{"formula": "TiSi by thermal ALD from Ti(N(CH3)2)4 (first pulse) and SiH2I2 (second pulse) on the Si-terminated TiSi(210) surface (axes b < c < a)", "case": "doses: 10 Pa for 2 s then 100 Pa for 10 s, with 5 s purges", "xc": "a mean-field microkinetic model on rev-vdW-DF2 (worse than guessing on published processes)", "remark": "this model missed its lab check; growth from the precursor alone may be false; the model has no sink for the precursor's carbon, so any that stays limits growth; some by-products' volatility is assumed; saturation is unsure, as dense layers rebuild the surface; no growth of TiSi, with solid C favoured; that may be false, as this functional puts deposition too far uphill", "net GPC (Si, 100 °C) [atoms/nm²]": 0.00, "net GPC (Ti, 100 °C) [atoms/nm²]": 0.00}
{"formula": "thermal ALD of TiSi2 on Si/Ti-terminated C54-TiSi2(131) (axes a < b < c) from Ti(N(CH3)2)2Cl2, then SiH4, then H2", "case": "doses: 10 Pa for 2 s then 100 Pa for 10 s then 100 Pa for 10 s, with 5 s purges", "xc": "a mean-field microkinetic model on rev-vdW-DF2 (worse than guessing on published processes)", "remark": "this model missed its lab check; growth from the precursor alone may be false; the model has no sink for the precursor's carbon, so any that stays limits growth; some by-products' volatility is assumed; saturation is unsure, as dense layers rebuild the surface; self-limited growth", "net GPC (Si, 400 °C) [atoms/nm²]": 2.5, "net GPC (Ti, 400 °C) [atoms/nm²]": 1.2}
{"formula": "thermally activated (plasma-free) ALD of WSi2 on tetragonal WSi2(112) with Si termination, exposures in the order WOF4, SiHCl3, H2", "case": "doses: 10 Pa for 2 s then 100 Pa for 10 s then 100 Pa for 10 s, with 5 s purges", "xc": "a mean-field microkinetic model on rev-vdW-DF2 (worse than guessing on published processes)", "remark": "this model missed its lab check; some by-products' volatility is assumed; saturation is unsure, as dense layers rebuild the surface; no growth of WSi2, with solid SiO2 favoured; that may be false, as this functional puts deposition too far uphill", "net GPC (Si, 200 °C) [atoms/nm²]": 0.00, "net GPC (W, 200 °C) [atoms/nm²]": 0.0076}
{"formula": "Ti(CH3CH(CH3)O)4/SiCl4/H2 thermal ALD of Ti5Si3 on Si/Ti-terminated Ti5Si3(0001)", "case": "doses: 10 Pa for 2 s then 100 Pa for 10 s then 100 Pa for 10 s, with 5 s purges", "xc": "a mean-field microkinetic model on rev-vdW-DF2 (worse than guessing on published processes)", "remark": "this model missed its lab check; the model has no sink for the precursor's carbon, so any that stays limits growth; some by-products' volatility is assumed; etching; that may be false, as this functional puts deposition too far uphill", "net GPC (Si, 300 °C) [atoms/nm²]": -0.56, "net GPC (Ti, 300 °C) [atoms/nm²]": -0.93}